{"formula": "polar orthorhombic (Pca21) HfO2 with Sn on 25% of the cation sites", "case": "stress-free, one quasi-random Hf24Sn8O64 cell", "xc": "LDA", "remark": "not checked against measurements", "calculated band-gap energy (counting any defect levels) [eV]": 3.3}
{"formula": "amorphous Ga-Zn mixed oxide with a molar Ga-to-Zn ratio of 1:1", "case": "Ga atom (bonded to 4 O at 1.81 to 1.89 Å) (the lower in coupling of 2 such), defect-free quenched configuration #1", "xc": "LAK on r²SCAN geometries", "remark": "such values missed their lab check; a learned potential made the glass", "gallium-71 quadrupolar coupling C_Q [MHz]": 12.0}
{"formula": "(La_Zr, V_O) defect pair at the 180° domain wall parallel to (100) in the polar orthorhombic Pca2₁ phase of ZrO₂", "case": "with the tetragonal pattern reversed and the polar layers in register, charge +1, defect at (0, 0, 0) and (0.25, -0.25, 0.25) of the non-polar parent's cell, 3-fold O site, one defect per 51 Å² of wall", "xc": "r²SCAN on r²SCAN+rVV10 geometries", "remark": "not checked against measurements; uncorrected for its images' field, which can attract the wall", "abs(ΔE) between the two domains [eV]": 0.002}
{"formula": "a-Al₂O₃ slab with 7.2 surface OH per nm²", "case": "GeH4 adsorbed, surface cell area 1.11 nm²", "xc": "transition-state theory on HSE06-D3(BJ)//r²SCAN+rVV10", "remark": "not checked against measurements; includes a surface proton's move; one patch of a glass that a learned potential made; the slab has a lower form", "Arrhenius parameter Ea of molecular desorption at 250 °C [eV]": 0.38, "base-10 logarithm of the rate constant for desorption of the intact molecule in s⁻¹ at 150 °C": 9.9, "base-10 logarithm of the rate constant for desorption of the intact molecule in s⁻¹ at 250 °C": 10.8, "base-10 logarithm of the rate constant for desorption of the intact molecule in s⁻¹ at 350 °C": 11.4, "base-10 logarithm of the rate constant for desorption of the intact molecule in s⁻¹ at 450 °C": 11.8}
{"formula": "the 180° domain wall on (10-10) in wurtzite Al0.333Ga0.667N", "case": "the zigzag inversion boundary IDB*, one random arrangement of 216 sites", "xc": "r²SCAN+rVV10", "average gallium bond length within a domain [Å]": 1.943, "average aluminum bond length within a domain [Å]": 1.893, "mean Ga bond length at the domain wall [Å]": 1.936, "mean Al bond length at the domain wall [Å]": 1.888}
{"formula": "electron-attachment-induced fragmentation of vapor-phase RhOI into RhI⁻ and neutral O", "xc": "ωB97M-V//ωB97X-D3(BJ)", "remark": "not checked against measurements; unsure, as CCSD(T) disagrees", "thermochemical threshold at 0 K [eV]": 1.75}
{"formula": "Y-doped polar orthorhombic HfO₂ (Pca2₁) with Y on 6.25% of cation sites and charge-compensating vacancies on 1.56% of O sites", "case": "(111) film, -1% biaxial strain, one Hf₃₀Y₂O₆₃ SQS", "xc": "r²SCAN+rVV10", "mean Bader net atomic charge on yttrium [e]": 2.23, "mean Bader net atomic charge on hafnium [e]": 2.72, "mean Bader net atomic charge on oxygen [e]": -1.37}
{"formula": "formation of the TaCl₄⁺/F⁻ ion pair in electron collisions with free TaFCl₄ molecules", "xc": "B2GP-PLYP-D3(BJ)//ωB97X-D3(BJ)", "remark": "not checked against measurements", "thermochemical threshold at 0 K [eV]": 9.07}
{"formula": "gas-phase reaction Zr(vinyl)(OMe)3 → ZrH(OMe)3 + C2H2", "xc": "ωB97M(2)//PBE0-D3(BJ)", "remark": "not checked against measurements", "ΔH^‡(298 K), single step [kJ/mol]": 190.8}
{"formula": "hydroxylated (101) face of α-cristobalite SiO₂ with 4.9 OH nm⁻² present as single silanols", "case": "band of the antisymmetric deformation of CH3 bonded to Si (4 modes per cell) at the reacting site after the step O-H* + SiMe2(NMe2)2 → O-SiMe2(NMe2)* + HNMe2, 1.6 nm² surface cell", "xc": "PBEsol", "remark": "such values missed their lab check in r2SCAN+rVV10; the product may have lower forms", "intensity-weighted mean harmonic frequency [cm-1]": 1381}
{"formula": "substitutional N at the O site in a-InGaZnO with In:Ga:Zn = 2:1:1", "case": "O site, originally CN = 4 with r(Zn–O) = 1.92, 2.02 Å and r(In–O) = 2.09, 2.15 Å", "xc": "r2SCAN", "remark": "a learned potential made the glass; not checked against measurements, and a related check on crystals missed; the RPA puts such levels lower in energy; one site in one model", "charge-state transition level (+1/−1) under the CBM [eV]": 0.68}
{"formula": "amorphous InGaZnO4 of low density (5.24 g/cm³)", "case": "In atom (bonded to 6 O; 3.83 Å from the defect) at an O vacancy (charge +2; the missing O was bonded to 1 In, 1 Ga and 2 Zn; nearest metals In at 2.3 Å, Zn at 2.4 Å, Zn at 2.5 Å, Ga at 2.8 Å and Zn at 3.4 Å)", "xc": "LAK on r²SCAN geometries", "remark": "such values missed their lab check, which had only other elements; a learned potential made the glass", "nuclear quadrupole interaction constant C_Q(¹¹⁵In) [MHz]": -285}